DFT results

DFT (PBEsol) run on As1 C2 Hf4 S1 (P-6m2) finished: reflectance at 589 nm = 41.93 %, refractive index at a wavelength of 589 nm = 2.922, k at 589 nm = 2.178, refractive index at a wavelength of 193 nm = 2.224, k at 193 nm = 1.907
BEEF-vdW run on SrRuO3 (P63/mmc) (remark: doubtful: it includes the strain energy of another functional's geometry) finished: E_form = -1.82 eV atom⁻¹
DFT (PBEsol) run on Cd4 S3 Se2 Zn1 (R3m) finished: E_form = -0.61 eV atom⁻¹
r2SCAN+rVV10 run on Mg5CoNi2O8 (P4/mmm) (remark: not the ground state) finished: E_form = -2.32 eV atom⁻¹
hybrid DFT (HSE06) run on Mo5 V2 (C2/m) finished: density of electronic states g(E) within roughly 0.2 eV on either side of the Fermi level = 0.421 states/eV per atom, Voigt–Reuss–Hill shear modulus = 114.2 GPa, Hill-averaged Young's modulus = 300.4 GPa, Voigt-Reuss-Hill Poisson ratio ν_VRH = 0.315, aggregate compressional wave velocity VP = 6.697 km s⁻¹, transverse acoustic velocity vT in polycrystalline form = 3.484 km s⁻¹
DFT (r2SCAN) run on Hf1 Se6 Ti2 (C2/m) (remark: doubtful: the gap is so narrow that the bands may be crossed or inverted) finished: calculated band gap = 0.08 eV
hybrid DFT (HSE06) run on Cr2 Cu2 Pb2 S5 Te1 (Pm) finished: highest spin moment of any atom = 3.127 μ_B
MACE-MPA-0 (machine-learned potential) run on Lu6 O6 S2 Se1 (P-31m) finished: second-order elastic constant C44 = 76.13 GPa, Voigt-Reuss-Hill Poisson ratio ν_VRH = 0.249, aggregate compressional wave velocity VP = 4.915 km s⁻¹, transverse acoustic velocity vT in polycrystalline form = 2.840 km s⁻¹, Debye temperature (elastic) = 375.6 K
SevenNet-l3i5 (machine-learned potential) run on Ag2 Al6 Co1 Ru1 (P3m1), (10-10)-plane biaxial strain: -1.2% finished: volume = 15.9 Å³ per atom
DFT (r2SCAN) run on I1 Li1 Ni1 O6 (P312) finished: effective mass of electrons = 2.57 mₑ
HSE06+D3(BJ) run on Hf2 S2 Se4 V1 (Cm), (001)-plane biaxial strain: +1% finished: highest spin moment of any atom = 1.243 μ_B
DFT (r2SCAN) run on Mg1 Na4 Se6 Si2 (C2), -2% strain applied along the [100] axis finished: volume = 23.2 Å³ per atom
DD-RSH-CAM run on Br1 I1 Sn1 (Pnma), cell parameters taken from SnClI finished: calculated band gap = 2.85 eV
DFT (r2SCAN) run on Ir1 Li1 Sn1 Ti1 (F-43m) (remark: without LO-TO splitting) finished: ω_max(Γ) = 404 cm⁻¹
MACE-MPA-0 (machine-learned potential) run on Ga5 In1 P2 Sb4 (P3m1) finished: volume = 27.8 Å³ per atom
DFT (LDA) run on S1 Se3 Sn2 (Pmn21) finished: calculated lowest direct bandgap = 0.572 eV